Simulation summary

Within DFT (LDA), ZnSnO2 [Imma] is found to have an electron effective mass of 0.25 electron masses.
Within PBEsol+U, GdAuOSe [P4/nmm] (remark: doubtful: the gap is so narrow that the bands may be inverted) is found to have an electron effective mass of 0.11 electron masses.
Within TASK, SnZn4Se5 [I-4m2] is found to have an electron effective mass of 0.66 electron masses.
Within hybrid DFT (HSE06), C8H32B6CrO2 [P2_1/c] (remark: not the ground state; doubtful: the run may have ended in a false, metastable or unconverged electronic or spin state) is found to have an electron effective mass of 7.11 electron masses.
Within r2SCAN+D3(BJ), C9H8BrNO2 [P-1] (P = 2 GPa) (remark: doubtful: the cell isn't fully relaxed) is found to have an electron effective mass of 5.84 electron masses.
Within vdW-DF, TlZnI3 [C2/m] is found to have an electron effective mass of 0.41 electron masses.
cubic BZO ((110)-plane biaxial strain: -2%) was studied in HISS, where its electron effective mass equals 0.47 electron masses.
ZrMoWO8 [Cm] (P = 6 GPa) was studied in DFT (PBEsol) (remark: doubtful), where its electron effective mass equals 1.63 electron masses.
Within DFT (PBEsol), delafossite LaCuO2 [R-3m] ((11-20)-plane biaxial strain: -1.5%) is found to have an electron effective mass of 0.69 electron masses.
Within r2SCAN+rVV10, C3H5ClN2S [P2_1/c] (remark: doubtful) is found to have an electron effective mass of 4.69 electron masses.
Mg2LaTaO6 [R-3] (uniaxially strained by +3% along [11-20]) was studied in hybrid DFT (HSE06) (remark: doubtful: two programs disagree under PBEsol), where its electron effective mass equals 0.84 electron masses.
PbCdSSe [Cm] was studied in DFT (r2SCAN), where its electron effective mass equals 0.17 electron masses.